Computed values

B2 NiMn, (110) face, 10.3 Å slab | PBEsol | electronic density of states near the Fermi level (within about 0.2 eV): 0.621 states/eV per atom | spin polarisation in the vicinity of the Fermi level: -29.74 % | largest local magnetic moment (spin contribution): 3.644 μ_B
HfZrSi<sub>2</sub> in P2<sub>1</sub>/c, (001) face, 12.2 Å slab | PBE | electronic density of states near the Fermi level (within about 0.2 eV): 0.589 states/eV per atom
RhCuAl<sub>4</sub> in I422, (100) face, 6.0 Å slab | PBE | electronic density of states near the Fermi level (within about 0.2 eV): 0.613 states/eV per atom
Ta<sub>3</sub>Nb<sub>2</sub> in C2/m, (001) face, 15.4 Å slab | r²SCAN+rVV10 | electronic density of states near the Fermi level (within about 0.2 eV): 1.096 states/eV per atom
HfZrN<sub>2</sub> in I4<sub>1</sub>/amd, (001) face, 4.6 Å slab | PBE | electronic density of states near the Fermi level (within about 0.2 eV): 0.512 states/eV per atom
monoclinic VWS₄ in C2/m, 2D sheet, 1 layer thick | r²SCAN+D3(BJ)-ATM | electronic density of states near the Fermi level (within about 0.2 eV): 0.437 states/eV per atom
IrO<sub>2</sub> in Pa-3, (110) face, 8.6 Å slab | PBEsol | electronic density of states near the Fermi level (within about 0.2 eV): 0.661 states/eV per atom
PdNiGeSi, (100) film, about 8 Å thick (on the ordered crystal's own axes) | PBE | electronic density of states near the Fermi level (within about 0.2 eV): 0.443 states/eV per atom
CsCl-type LiPb, (110) face, 17.6 Å slab | PBEsol (remark: doubtful) | electronic density of states near the Fermi level (within about 0.2 eV): 0.329 states/eV per atom
Ge<sub>2</sub>SiC in P3m1 | PBEsol | electronic density of states near the Fermi level (within about 0.2 eV): 0.165 states/eV per atom | Fermi-surface average of v<sub>F</sub>: 4.809 10⁵ m/s
LiAgH3 in R3c, (11-20) surface, 10.0 Å film | PBE | electronic density of states near the Fermi level (within about 0.2 eV): 0.066 states/eV per atom
Zr<sub>2</sub>TiN<sub>3</sub> in I4/mmm | r²SCAN+rVV10 | electronic density of states near the Fermi level (within about 0.2 eV): 0.363 states/eV per atom
WP, (100) film, about 11 Å thick, with N for the outermost P | PBE | electronic density of states near the Fermi level (within about 0.2 eV): 0.601 states/eV per atom
TaP in P-6m2, (11-20) face, 6.6 Å slab | SCAN | electronic density of states near the Fermi level (within about 0.2 eV): 0.448 states/eV per atom
PdNiBi2 in P-3m1, (11-20) surface, 4.2 Å film | PBEsol | electronic density of states near the Fermi level (within about 0.2 eV): 0.525 states/eV per atom
ZrPtSe<sub>2</sub>Te<sub>2</sub> in Pm | PBEsol (remark: doubtful) | electronic density of states near the Fermi level (within about 0.2 eV): 0.148 states/eV per atom
NbRu2Al in Fm-3m, (110) surface, 6.5 Å film | optB88-vdW | electronic density of states near the Fermi level (within about 0.2 eV): 0.765 states/eV per atom
MoSeTe in Pnma, atomically thin sheet, 1-layer | PBE+D3(BJ) (remark: doubtful) | electronic density of states near the Fermi level (within about 0.2 eV): 0.213 states/eV per atom
orthorhombic PtGe, (001) face, 15.2 Å slab | r2SCAN | electronic density of states near the Fermi level (within about 0.2 eV): 0.328 states/eV per atom
rock-salt ZrN in Fm-3m, (001) face, 11.4 Å slab | r2SCAN | electronic density of states near the Fermi level (within about 0.2 eV): 0.339 states/eV per atom
Li<sub>5</sub>Mg in P-62m, (10-10) face, 18.3 Å slab | RPBE | electronic density of states near the Fermi level (within about 0.2 eV): 0.485 states/eV per atom
rutile-type MoO<sub>2</sub>, (001) face, 6.7 Å slab | r2SCAN | electronic density of states near the Fermi level (within about 0.2 eV): 0.193 states/eV per atom
CoNiSi<sub>4</sub> in C2/m, (001) face, 12.9 Å slab | PBE | electronic density of states near the Fermi level (within about 0.2 eV): 0.367 states/eV per atom
hexagonal close-packed Os, (10-10) face, 11.8 Å slab | rev-vdW-DF2 | electronic density of states near the Fermi level (within about 0.2 eV): 0.865 states/eV per atom
YMnAl in P4/nmm, (100) surface, 8.4 Å film | LDA | electronic density of states near the Fermi level (within about 0.2 eV): 0.922 states/eV per atom | spin polarisation in the vicinity of the Fermi level: -21.05 % | largest local magnetic moment (spin contribution): 2.382 μ_B
HfTaC<sub>2</sub> in R-3m, (11-20) face, 9.5 Å slab | LDA (remark: doubtful) | electronic density of states near the Fermi level (within about 0.2 eV): 0.365 states/eV per atom
ZrTiGe<sub>2</sub>Si<sub>2</sub> in C2, (100) face, 4.4 Å slab | LDA | electronic density of states near the Fermi level (within about 0.2 eV): 0.606 states/eV per atom
Pd<sub>2</sub>GeSi in Pmc2<sub>1</sub>, (010) face, 6.3 Å slab | PBE (remark: doubtful) | electronic density of states near the Fermi level (within about 0.2 eV): 0.326 states/eV per atom
ZrTiSi<sub>2</sub>, (100) slab, ~8 Å thick, indexed on the ordered crystal's axes, outermost Ti replaced by Ta | WC | electronic density of states near the Fermi level (within about 0.2 eV): 0.628 states/eV per atom
rock-salt HfN in Fm-3m | r2SCAN | electronic density of states near the Fermi level (within about 0.2 eV): 0.305 states/eV per atom | Fermi-surface average of v<sub>F</sub>: 10.88 10⁵ m/s
HfZrSe<sub>3</sub>Te in Pm, atomically thin sheet, 3-layer-thick film | LDA (remark: doubtful) | electronic density of states near the Fermi level (within about 0.2 eV): 0.150 states/eV per atom
TiMoN<sub>2</sub> in P-3m1 | PBE | electronic density of states near the Fermi level (within about 0.2 eV): 0.264 states/eV per atom